[r²SCAN] Eu5(BO3)3Cl in C2221: average Bader volume of Eu = 18.4 Å³, average Bader volume of B = 1.7 Å³, average Bader volume of O = 15.1 Å³, average Bader volume of Cl = 27.1 Å³
[r2SCAN+rVV10] Y4SbSe3 in Cmmm: lightness (L*) = 52, CIELAB a* = 10, color parameter b* = -3, colour coordinate C* (CIELAB) = 10
[r²SCAN] Sr2Pd5Pt5 intermetallic in Pmmm, orthorhombic: ħω_p (intraband, unscreened) = 4.46 eV, lowest principal unscreened plasma frequency = 3.79 eV, lowest plasmon energy ħω_pl = 7.20 eV, localised surface plasmon Q factor (−ε_1/ε_2) for 633 nm light = 0.47, opaque-surface solar absorptance α_sol = 33 %, visible light transmittance of a 10 nm film = 22 %
[r²SCAN] TiMo8 in I4/mmm: product of resistivity and electron mean free path along the least favourable axis = 10.5 ×10⁻¹⁶ Ω m²
[r²SCAN] TiCrB4 (titanium chromium boride) in P6/mmm, hexagonal: R(450 nm) = 49 %, R(550 nm) = 52 %, R(633 nm) = 54 %, R(650 nm) = 54 %
[r²SCAN] Na3Sr2NpO6 (sodium strontium neptunium oxide) in C2/m, monoclinic: E_f = -2.7 eV per atom
[r2SCAN+U+rVV10 shifted to the HSE06 gap] RbTlFeCl4 (rubidium thallium iron chloride) in P-1, triclinic: refractive index n (λ → ∞) = 1.79, ε_∞ = 3.21, real part of the complex refractive index at 589 nm = 1.83, birefringence Δn at long wavelengths = 0.035, Δn at 589 nm = 0.039, V_d = 29
[r²SCAN] TlRhF4 (thallium rhodium fluoride) in C2/c, monoclinic: bulk elastic modulus = 49 GPa